DFT results

When VTi2O4 (space group Fdd2) is calculated with r²SCAN+U with the gap of HSE06, with independent particles, the Im(ñ) of the film at 248 nm is 0.52 and the film RI at 248 nm is 2.18.
We ran r²SCAN with the gap of HSE06, with independent particles on Cu2HgO4 (space group C2/m) and found that its Im(ñ) of the film at 248 nm is 1.45 and its film RI at 248 nm is 1.94.
We ran r²SCAN, with independent particles on InAu (space group P6_3/mmc) and found that its Im(ñ) of the film at 248 nm is 1.70 and its film RI at 248 nm is 0.99.
When 4H-SiC (space group P63mc) is calculated with r²SCAN with the gap of HSE06, with independent particles, the Im(ñ) of the film at 248 nm is 0.04 and the film RI at 248 nm is 3.15.
We ran r²SCAN with the gap of HSE06, with independent particles on lithium borocarbide (LiBC) (space group P6_3/mmc) and found that its Im(ñ) of the film at 248 nm is 1.26 and its film RI at 248 nm is 1.97.
We ran r²SCAN+U with the gap of HSE06, with independent particles on Ga2Mn3O8 (space group C2/m) and found that its Im(ñ) of the film at 248 nm is 0.56 and its film RI at 248 nm is 2.68.
We ran r²SCAN, with independent particles on palladium (Pd) and found that its Im(ñ) of the film at 248 nm is 2.07 and its film RI at 248 nm is 1.21.
We ran r²SCAN+rVV10, with independent particles on Ag3GeTe4 (space group I-42m) and found that its Im(ñ) of the film at 248 nm is 1.73 and its film RI at 248 nm is 2.44.
When IrLuSr3O6 (space group R-3c) is calculated with r²SCAN with the gap of HSE06, with independent particles, the Im(ñ) of the film at 248 nm is 0.29 and the film RI at 248 nm is 2.24.
We ran r²SCAN, with independent particles on ordered TiGa0.5Al0.5 (space group P4/mmm) and found that its Im(ñ) of the film at 248 nm is 2.05 and its film RI at 248 nm is 2.76.
When ScGdSi (space group I4/mmm) is calculated with r²SCAN, with independent particles, the Im(ñ) of the film at 248 nm is 1.84 and the film RI at 248 nm is 2.08.
When Ti4GeN2 (space group Cmcm) is calculated with r²SCAN, with independent particles, the Im(ñ) of the film at 248 nm is 1.89 and the film RI at 248 nm is 2.24.
We ran r²SCAN+rVV10, with independent particles on As3Te2 (space group R-3m) and found that its Im(ñ) of the film at 248 nm is 2.84 and its film RI at 248 nm is 1.06.
We ran r²SCAN, with independent particles on In2Pd3Zr (space group P-3m1) and found that its Im(ñ) of the film at 248 nm is 2.35 and its film RI at 248 nm is 2.03.
When Ag2HgGeO4 (space group Fmm2) is calculated with r²SCAN, with independent particles, the Im(ñ) of the film at 248 nm is 0.67 and the film RI at 248 nm is 2.11.
We ran r²SCAN, with independent particles on ZrCr6Si6 (space group P6/mmm) and found that its Im(ñ) of the film at 248 nm is 2.46 and its film RI at 248 nm is 2.80.